| compound | space group | system | method | remark | result |
|---|---|---|---|---|---|
| Ca2PdCd | - | (010) film, about 8 Å thick (on the ordered crystal's own axes), with Ba for the outermost Ca | PBEsol | - | theoretical band gap 0.0 eV |
| NbSeTe | P3m1 | neutral Se interstitial, 36-atom cell | rev-vdW-DF2 | - | density of states within about 0.4 eV of the Fermi level 0.594 states/eV per atom |
| ordered MoSi0.5Ge0.5 | P2_1 | - | PBE | - | density of states within about 0.2 eV of the Fermi level 0.700 states/eV per atom |
| Ag2CuSn(100) surface | Pmn2_1 | 9.2 Å thin film | r²SCAN | - | work function 4.5 eV |
| Fe3Ge2 | P-6m2 | (11-20) surface, 3.9 Å film | LDA | doubtful: it includes the strain energy of another functional's geometry | surface energy 1.8 J/m2 |
| ordered Si0.875Ge0.125 | P-43m | - | PET-MAD-S 1.6 (machine-learned potential) | - | volume 20 Å³/atom |
| CaV2O6(010) surface | C2/m | 3.7 Å thin film | PET-OMat-S (machine-learned potential) | - | surface energy 0.4 J/m2 |
| HfSe | P-6m2 | (11-20) surface, 7.0 Å film | PBEsol | - | work function 3.6 eV |
| ordered Mg0.4Zn0.4Cd0.2O | Cm | - | PBEsol | - | volume 13 Å³/atom |
| NbC | I4/mmm | B at the C position (BC), +1.6% biaxial strain in the (001) plane, 1/16 doping | PBEsol | - | density of states within about 0.4 eV of the Fermi level 0.375 states/eV per atom |
| TiW2 | C2/m | - | PBE | - | density of states within about 0.2 eV of the Fermi level 0.911 states/eV per atom |
| Zr3Si2 | - | (100) thin film, ≈11-Å-thick layer | PBEsol | - | work function 3.6 eV |
| ordered NbAs0.5P0.5(010) surface | Imm2 | 3.4 Å thin film | PBE | - | mean distance to the nearest neighbour 2.450 Å; distance between the film's outermost nuclei 4.819 Å; shortest distance between two atoms 2.411 Å |
| MnP-type PdGe | Pnma | (010) surface, 5.3 Å film | PBEsol | - | mean distance to the nearest neighbour 2.458 Å; distance between the film's outermost nuclei 3.352 Å; shortest distance between two atoms 2.455 Å |
| TaW | Cmme | - | LDA | - | density of states within about 0.2 eV of the Fermi level 0.706 states/eV per atom; mean Fermi velocity 5.889 10⁵ m/s |
| B1 BaS(110) surface | - | 15.7 Å thin film | PET-OMat-S (machine-learned potential) | - | surface energy 0.6 J/m2 |
| ordered Hf0.4Zr0.6N(010) surface | Immm | 9.1 Å thin film | PBEsol | - | work function 2.2 eV |
| Hf4Al2CN | P-3m1 | - | PET-OMat-S (machine-learned potential) | - | elastic constant C44 99.63 GPa; Poisson's ratio (Hill average) 0.227; longitudinal speed of sound in a polycrystal 5.139 km/s; transverse speed of sound in a polycrystal 3.053 km/s; elastic Debye temperature 397.1 K |
| InGa2Al3N6 | Pm | - | PBEsol | - | theoretical widest gap near the Fermi level 1.817 eV; theoretical gap between filled and empty levels 1.817 eV |
| scheelite-type HfGeO4 | - | neutral vacancy on the Ge sublattice (VGe), 24-site supercell, all Δμ = 0 relative to the elemental phases | MACE-MPA-0 (machine-learned potential) | - | defect formation energy 10.6 eV |
| ordered Ga0.75Al0.25Sb0.5As0.5 | Pm | - | PET-OMat-S (machine-learned potential) | - | volume 27 Å³/atom |
| B6Sb5N | P31m | Cd at the B position (CdB) (site 3 of 3), sublattice concentration 1/18 | PBE+D4 | - | theoretical gap between filled and empty levels 0.000 eV |
| W2AlN | P6_3/mmc | O at the N position (ON), sublattice concentration 1/8 | PBE | - | lattice constant a 2.832 Å; lattice constant c 14.97 Å; mean distance from the doped site to its 6 nearest neighbours 2.248 Å; change in volume per atom 0.225 % |
| orthorhombic InS | Pnnm | (010) surface, 16.0 Å film | WC | - | work function 4.4 eV |
| MgCd2ZnS4 | Pm | neutral Mg vacancy, under -1.2% of biaxial strain in the (001) plane ({10-10} on the underlying hexagonal axes), 32-atom cell | r²SCAN | doubtful: the moment doesn't fit the electron count, so bands are partly filled on this k-mesh | theoretical widest gap near the Fermi level 2.258 eV; theoretical gap between filled and empty levels 0.000 eV |
| ordered Hg0.4Mg0.5Zn0.1S0.4Te0.6 | Pm | - | PBEsol | - | energy of mixing from Hg2Zn3S2Te3 and Hg2Mg3S2Te3 in the Cm structure -8.353 meV/atom |
| ordered Ge0.5Si0.5O2(010) surface | Cmmm | 12.3 Å thin film | HSE06@PBE | - | theoretical smallest direct gap 4.238 eV |
| SnSiGeC3 | Cm | - | PBE+SOC | doubtful: it includes the strain energy of another functional's geometry | energy of mixing from SnSi2C3 and SnGe2C3 in the P3m1 structure -1.640 meV/atom |
| ordered Hf0.5Zr0.5C | R-3m | - | PBE | - | density of states within about 0.2 eV of the Fermi level 0.148 states/eV per atom |
| CoAl2O4 spinel | - | neutral vacancy on the Al sublattice (VAl), 28-site supercell | HSE06 | - | theoretical gap between filled and empty levels 0.000 eV |
| C40 VSi2(0001) surface | P6_222 | 4.2 Å thin film | LDA | doubtful: it includes the strain energy of another functional's geometry | surface energy 2.5 J/m2 |
| Li2CaSiO4 | I-42m | Ge at the Si position (GeSi), sublattice concentration 1/4 | r²SCAN+SOC | - | substitution energy 3.8 eV |